| crystal | space group | method | result |
|---|---|---|---|
| NaInGe2O6 | C2/c | hybrid DFT (HSE06) | theoretical least direct gap 4.58 eV |
| Eu(OCN)2 | Fdd2 | DFT (r2SCAN) | theoretical band gap 1.08 eV |
| KPd3Te3 | Immm | r2SCAN+rVV10 | volume 26.5 Å³ per atom |
| Rb5Co2S5 | P2_1/m | DFT (r2SCAN) | net moment 0.08 μB per atom |